Simulation summary

AgTeSe<sub>2</sub> [No. 139] / MACE-MPA-0 (machine-learned potential) (remark: doubtful: the cell and its end members may not have kept one structure) / energy of mixing ΔE<sub>mix</sub> (reference states: AgTe<sub>3</sub> and AgSe<sub>3</sub>, both in space group Im-3m): -15.48 meV per atom